formula; symmetry; system; method; result
I1 O6 Sc1 Sn1; P312; -; MACE-MPA-0 (machine-learned potential); "elastic constant C44 78.95 GPa; ν_VRH 0.311; longitudinal wave speed cL in a polycrystal 6.416 km/s; vt (polycrystal) 3.360 km/s; θD from elastic constants 479.1 K"
Sb4 Se7 Sn1; P3̄m1; -; rev-vdW-DF2; "elastic constant C44 30.10 GPa; ν_VRH 0.241"
Al9 Sr1 V2; P6/mmm; -; PET-OMat-S (machine-learned potential); "elastic constant C44 40.31 GPa; ν_VRH 0.232; longitudinal wave speed cL in a polycrystal 6.463 km/s; vt (polycrystal) 3.817 km/s; θD from elastic constants 483.7 K"
ordered InTe₀.₅Se₀.₅; P6̄m2; P6̄m2 ordering, 0% unlike pairs; PET-MAD-S 1.6+D3(BJ) (machine-learned potential); "elastic constant C44 10.74 GPa; maximum zone-centre phonon frequency ω_max of the modelled cell 219.8 cm^-1; total energy with respect to the P6̄m2 configuration with 33% unlike-atom pairs 2.712 meV atom⁻¹; ν_VRH 0.263"